| formula | space group | method | remark | theoretical band gap [eV] |
|---|---|---|---|---|
| Ga4AlP2N3 | Cm | DFT-PBE | doubtful: the gap is so narrow that the bands may be crossed or inverted | 0.06 |